First-principles data

Formula  Space group  Method  Total magnetic moment per atom [Bohr magnetons per atom]
tetragonal Mo5N15Ti11  P4mm  r²SCAN  0.00